Computed values

electron attachment to an isolated GeCl2(NH2)2 molecule with dissociation into neutral GeCl2(NH2) and the NH2⁻ anion by PBE0-D3(BJ)//ωB97X-D3(BJ) (remark: not checked against measurements) => 0 K thermochemical threshold energy 2.93 eV
the gas-phase dissociative electron attachment e⁻ + WOI2 → WOI⁻ + I by B2GP-PLYP-D3(BJ)//ωB97X-D3(BJ) (remark: not checked against measurements; a ground state's spin is unsure) => 0 K thermochemical threshold energy 1.68 eV
the gas-phase dissociative ionization e⁻ + ZrCpCl2 → ZrCl2⁺ + Cp + 2 e⁻ by CCSD(T)//ωB97X-D3(BJ) (remark: not checked against measurements) => 0 K thermochemical threshold energy 12.17 eV
the gas-phase dissociative ionization e⁻ + RhBr(CO)3 → RhBr(CO)2 + CO⁺ + 2 e⁻ by PBE0-D3(BJ)//ωB97X-D3(BJ) (remark: not checked against measurements) => 0 K thermochemical threshold energy 15.42 eV
gas-phase dissociative electron attachment e⁻ + As(OEt) → As + OEt⁻ by CCSD(T)//ωB97X-D3(BJ) (remark: not checked against measurements) => 0 K thermochemical threshold energy 1.00 eV
gas-phase ion-pair formation e⁻ + Si(O)Me → SiO⁻ + CH3⁺ + e⁻ by r²SCAN-D4//ωB97X-D3(BJ) (remark: not checked against measurements) => 0 K thermochemical threshold energy 10.95 eV
gas-phase dissociative electron attachment e⁻ + TiMeF3 → TiF3 + CH3⁻ by CCSD(T)//ωB97X-D3(BJ) (remark: not checked against measurements) => 0 K thermochemical threshold energy 2.46 eV
gas-phase ion-pair formation e⁻ + SiH3(CH2SiMe3) → SiH2(CH2SiMe3)⁺ (rearranged) + H⁻ + e⁻ by r²SCAN-D4//ωB97X-D3(BJ) (remark: not checked against measurements) => 0 K thermochemical threshold energy 9.22 eV
the gas-phase dissociative ionization e⁻ + GaH2Cl → GaH2⁺ + Cl + 2 e⁻ by ωB97M-V//ωB97X-D3(BJ) (remark: not checked against measurements) => 0 K thermochemical threshold energy 11.52 eV
electron-impact ion-pair formation from gas-phase MnCl2 giving MnCl⁺ and Cl⁻ by B2GP-PLYP-D3(BJ)//ωB97X-D3(BJ) (remark: not checked against measurements) => 0 K thermochemical threshold energy 8.81 eV
the gas-phase ion-pair formation e⁻ + InH2(SiMe3) → InH2⁻ + SiMe3⁺ + e⁻ by r²SCAN-D4//ωB97X-D3(BJ) (remark: not checked against measurements) => 0 K thermochemical threshold energy 7.44 eV
gas-phase dissociative ionization e⁻ + GeCl(OMe) → GeCl⁺ + OCH3 + 2 e⁻ by r²SCAN-D4//ωB97X-D3(BJ) (remark: not checked against measurements) => 0 K thermochemical threshold energy 11.25 eV